We ran HSE on N_O–V_O in rhombohedral LaAlO₃ (most stable geometry for each charge state) (remark: rough, as the host's stress is far from linear; the supercell may bias an open shell's anisotropy; not checked against measurements) and found that its lowest principal value of the elastic dipole (positive if it expands the crystal) (charge 0) is -2.7 eV, its middle principal value of the elastic dipole (positive if it expands the crystal) (charge 0) is 2.5 eV and its highest principal value of the elastic dipole (positive if it expands the crystal) (charge 0) is 5.1 eV.
When the etch step (*O)SiF2(CH3) + H2O(g) → *OH + SiF2(CH3)(OH)(g) (H2O breaking the last Si-O back bond) on (101) surface of α-cristobalite SiO₂ with a single-silanol density of 4.9 nm⁻² (computational cell spanning 1.63 nm² in the surface plane) is calculated with r2SCAN+rVV10, the highest occupied level of the slab (before the step, relative to vacuum) is -8.14 eV, the lowest unoccupied level of the slab (before the step, relative to vacuum) is -1.44 eV and the change in the cell's outward dipole (at the transition state, from the surface before the step) is -0.39 e Å.
We ran HSE06 on r2SCAN geometries on a Zn atom (bonded to 4 O; 2.69 Å from the defect) at interstitial H (charge +1; as a hydroxyl; nearest metals Zn at 2.3 Å, Zn at 2.4 Å, Zn at 2.5 Å, In at 2.6 Å and Zn at 2.7 Å) in amorphous ternary oxide containing indium and zinc in a mole ratio of 1 to 2 (remark: such values missed their lab check; a learned potential made the glass; includes a lasting rearrangement of the glass) and found that its quadrupole coupling C_Q of ⁶⁷Zn is 9.7 MHz.
We ran r2SCAN ΔSCF on Al_Hf–La_Hf in monoclinic HfO₂ [P2₁/c] (charge -2, atom: O with 1 Al at 1.83 Å, 1 Hf at 2.06 Å and 1 La at 2.30 Å, 1.8 Å from the defect) (remark: such values missed their lab check) and found that its core-level O 1s binding-energy shift (relative to the same site in the perfect crystal) is -1.03 eV, its core-level O 1s binding-energy shift (relative to the mean over O's sites in the perfect crystal) is -1.27 eV, its initial-state part of the O 1s shift (relative to the same site in the perfect crystal) is -1.14 eV and its final-state (screening) part of the O 1s shift (relative to the same site in the perfect crystal) is 0.11 eV.
When (100) cleavage of AlSb [F-43m] (interlayer spacing 1.54 Å at the cut, Al termination on one face and Sb on the other) is calculated with PBEsol on rescaled r2SCAN geometries (remark: not checked against measurements; may depend on the slab's thickness), the rigid work of separation (both faces together, unrelaxed) is 3.05 J/m².
We ran r²SCAN on a Zn atom (bonded to 4 O; 3.81 Å from the defect) at an O vacancy (charge +2; the missing O was bonded to 3 Ga and 1 Zn; nearest metals Ga at 1.9 Å, Ga at 2.3 Å, Zn at 2.5 Å, Ga at 2.8 Å and Ga at 3.0 Å) in amorphous ternary oxide containing gallium and zinc in a mole ratio of 5 to 1 (remark: such values missed their lab check; a learned potential made the glass; includes a lasting rearrangement of the glass) and found that its quadrupole coupling C_Q of ⁶⁷Zn is -20.9 MHz and its field-gradient asymmetry η is 0.35.
We ran PBEsol + non-self-consistent spin-orbit coupling on rescaled r2SCAN geometries on a freestanding 0.33-nm-thick (101)-oriented thin film of Pt₂Si [I4/mmm] (3 atomic planes, Pt termination top and bottom, bulk-truncated d_12(Pt–Si) = 0.82 Å, 300 K, I ∥ [010]) (remark: not checked against measurements) and found that its ballistic conductance per width (Fermi level shifted by -0.2 eV) is 4.41 G₀/nm, its ballistic conductance per width (Fermi level shifted by -0.1 eV) is 4.47 G₀/nm, its ballistic conductance per width (Fermi level shifted by +0.1 eV) is 2.71 G₀/nm and its ballistic conductance per width (Fermi level shifted by +0.2 eV) is 1.81 G₀/nm.
We ran HSE on Ge_Al–V_Al in α-Al₂O₃ [R-3c] (most stable geometry for each charge state) (remark: not checked against measurements) and found that its transition level above valence band (-1/-2) is 1.57 eV, its pressure coefficient of the transition level's height above the valence band (-1/-2) is 5 meV/GPa and its pressure coefficient of the transition level's depth below the conduction band (-1/-2) is 47 meV/GPa.
When a Zn atom (with a share of the trapped electrons; neighbours O at 1.98, 2.05 and 2.15 Å; nearest metal Zn at 2.45 Å; 4.13 Å from the defect) at interstitial H (charge -1; as a hydroxyl; nearest metals Zn at 2.3 Å, Ga at 2.4 Å, Ga at 2.5 Å, Zn at 2.6 Å and Ga at 3.3 Å) in amorphous ternary oxide containing gallium and zinc in a mole ratio of 2 to 1 is calculated with r2SCAN ΔSCF (remark: not checked against measurements; a learned potential made the glass; it may ionize in a larger cell; metals trap two of the electrons; without the cell's charged background, about 0.2 eV higher per unit of positive charge), the core-level Zn 2p binding-energy shift (relative to its element's mean in the defect-free film) is -0.42 eV.
When an F atom (in F5W; bonded to W; F-W 1.83 Å; one of 3 alike) of the adsorbed product of the step WF6 → WF5* + F* on clean wz-ZnO(10-10) surface (surface coverage 0.75 nm⁻²) is calculated with HSE06 ΔSCF on r2SCAN+rVV10 geometries (remark: its lab check passed, but had no case like this; the product may have lower forms; less sure, as electrons probably drifted into a level that the hole pulls down), the core-level F 1s binding energy (from the vacuum level of the adsorbate-free surface, calibrated to one measured line) is 691.19 eV.
We ran r2SCAN+rVV10 on a slab model of the antipolar orthorhombic Pbca Hf₀.₅Zr₀.₅O₂ (211) surface (free-standing, 5 cation layers) (indices for lattice parameters 10.0, 5.2 and 5.1 Å, cation planes alternately Hf and Zr, ε_biaxial = -1.5%, pristine surfaces) (remark: not checked against measurements) and found that its spacing between cation layers 1 and 2 (counted from the face with the higher vacuum level) is 2.995 Å, its spacing between cation layers 2 and 3 (counted from the face with the higher vacuum level) is 2.987 Å, its spacing between cation layers 3 and 4 (counted from the face with the higher vacuum level) is 2.988 Å and its spacing between cation layers 4 and 5 (counted from the face with the higher vacuum level) is 2.997 Å.
When an O atom (neighbours Ga at 1.78 Å (which has 3 O), In at 2.05 Å (5 O), In at 2.14 Å (6 O); 3.09 Å from the defect) at an O vacancy (charge +1; the missing O was bonded to 3 Ga; nearest metals Ga at 1.9 Å, Ga at 2.0 Å, Ga at 2.4 Å, Ga at 2.9 Å and In at 3.7 Å) in amorphous ternary oxide containing indium and gallium in a mole ratio of 1 to 5 is calculated with LAK on r2SCAN geometries (remark: a learned potential made the glass; this form is never the stable one in HSE06), the net s spin on the atom (in its PAW sphere) is 0.003 electrons and the net p spin on the atom (in its PAW sphere) is 0.045 electrons.
We ran r²SCAN on Ge on Ga's site next to In on Ga's site in β-Ga2O3 [C2/m] (charge +1, on the Ga site with 4 O at 1.84 to 1.87 Å and the Ga site with 6 O at 1.94 to 2.07 Å, atom: Ge with 4 O at 1.76 to 1.78 Å, part of the defect) and found that its Bader charge of Ge (ground state) is 2.45 e.
We ran r²SCAN on Auᵢ in rutile SnO₂ (at the global minimum of its migration energy profile) (remark: not checked against measurements) and found that its lowest principal value of the elastic dipole (positive if it expands the crystal) (charge +1, Fermi level at the valence band top) is 12.8 eV, its middle principal value of the elastic dipole (positive if it expands the crystal) (charge +1, Fermi level at the valence band top) is 18.2 eV and its highest principal value of the elastic dipole (positive if it expands the crystal) (charge +1, Fermi level at the valence band top) is 33.3 eV.
When loss of one O atom from adsorbed CH₃N(CH₃)CH₂C(CH₃)O to the surface, forming CH₃CCH₂N(CH₃)CH₃* and O*, on Al-terminated Ni₂Al₃(10-11) is calculated with RPBE//rev-vdW-DF2 (remark: the barrier may be far too high, as the path may not begin at the reactant's lowest pose), the activation barrier from the adsorbed reactant is 1.12 eV and the energy of the transition state relative to the gas-phase reactant is -0.62 eV.
We ran PBEsol ΔSCF on r2SCAN geometries on As_N–Liᵢ in wurtzite GaN [P6₃mc] (charge +1, atom: Li with 3 N at 1.98 to 2.00 Å, 6 Ga at 2.35 to 2.45 Å and 1 As at 2.56 Å, part of the defect) (remark: such values missed their lab check, which had only other elements) and found that its core-level Li 1s binding-energy shift (relative to Li on Ga's site at charge -2) is 3.59 eV.
When the etch step (*N)2(*NH)Si(NH2) + HF(g) + MeOH(g) → (*N)2(*NH)SiF + CH3OH(g) + NH3(g) (HF replacing NH2, with MeOH as the proton's relay) on β-Si3N4(0001) with 6.0 NH2 and 6.0 NH per nm² (1.50 nm² cell) is calculated with HSE06-D3(BJ)//r2SCAN+rVV10 (remark: not checked against measurements), the reaction energy (from the separated reactants to the separated products) is -0.89 eV, the reaction energy (from the separated reactants to the adsorbed products, before desorption) is -1.66 eV and the desorption energy of both gaseous products is 0.77 eV.
When the removal of one surface atom as Al(g) on Al(100) + 12.6 N/nm² (adsorbed on the bare surface) (simulation cell with a 1.27 nm² cross-section parallel to the surface) is calculated with rev-vdW-DF2//r2SCAN+rVV10 (remark: not checked against measurements; a rebuilt layer, which a real surface needn't reach; an upper bound), the removal energy (at the easiest site found, with any ligands taken from the surface) is 3.35 eV.
When initially bare 4H-SiC(11-20), after adsorbing 22.4 O per nm² (1.07 nm² cell) is calculated with RPBE//r2SCAN+rVV10 (remark: a lower structure may exist; a rebuilt layer, which a real surface needn't reach; r2SCAN+rVV10 missed its lab check on level shifts), the shift of the vacuum level from the unmodified surface (against the potential deep in the slab) is 1.38 eV.
When gaseous Cu(OMe) (name: methoxocopper) is calculated with binary-encounter-Bethe (BEB) theory on G0W0 levels//ωB97X-D3(BJ) (remark: not checked against measurements), the electron-impact ionization rate coefficient (Maxwellian electrons, kT = 2 eV) is 3.5e-16 m³/s, the electron-impact ionization rate coefficient (Maxwellian electrons, kT = 3 eV) is 2.4e-15 m³/s, the electron-impact ionization rate coefficient (Maxwellian electrons, kT = 5 eV) is 1.3e-14 m³/s and the electron-impact ionization rate coefficient (Maxwellian electrons, kT = 10 eV) is 6.3e-14 m³/s.
We ran HSE on Co on Ga's site in zinc-blende GaAs [F-43m] (charge -1, spin 3/2, about Td symmetry, nucleus: As with 4 Ga at 2.45 to 2.46 Å, 10.12 Å from the atom with the most spin, mean of 12 alike) (remark: the isotropic part lacks core polarization; in a test radical the isotropic part was over 25% off the all-electron value) and found that its principal ⁷⁵As hyperfine value (smallest in size) is 1.38 MHz, its principal ⁷⁵As hyperfine value (middle in size) is 1.38 MHz and its principal ⁷⁵As hyperfine value (largest in size) is 1.84 MHz.
When an adsorbed magnesium cluster of 2 atoms on the clean Ta-terminated θ-TaN(0001) surface (lowest-energy geometry found, no chemical reaction with the support) is calculated with GGA-PBEsol (remark: the same calculation in r2SCAN+rVV10 missed its lab check), the binding energy per atom against isolated adatoms (positive if bound) is -0.07 eV, the energy to detach one atom as an isolated adatom is -0.14 eV, the energy per atom relative to the bulk metal is -0.63 eV and the binding energy per atom against free atoms (positive if bound) is 2.34 eV.
When the elementary step SiH₃CH₃* → SiH₂CH₃* + H* on δ-phase Ni₂Si(100) in the b < a < c axis setting (Ni termination) with Cl pre-adsorbed at 5.7 per nm² (1.05 nm² of surface per periodic cell) is calculated with harmonic transition-state theory on RPBE//rev-vdW-DF2 (remark: the saddle is mainly another motion than the bond's breaking), the log10 of the forward rate constant in s⁻¹ (200 °C) is 8.2, the log10 of the forward rate constant in s⁻¹ (300 °C) is 9.1, the log10 of the forward rate constant in s⁻¹ (400 °C) is 9.7 and the log10 of the reaction probability per collision from the gas (300 °C, if the layer doesn't block it) is -3.2.
When one H2 molecule in non-crystalline Y₂O₃ (most stable site in a single supercell, center 2.28 Å from the nearest unperturbed host atom, shortest guest–host distance d(H–O) = 2.05 Å, static) is calculated with r2SCAN+rVV10 (remark: a learned potential made the glass; for the intact gas, which may also react with the glass), the Bader charge of the molecule is -0.05 e, the bond length in the molecule is 0.764 Å, the largest displacement of an atom of the glass is 0.16 Å and the strain energy of the glass is 0.06 eV.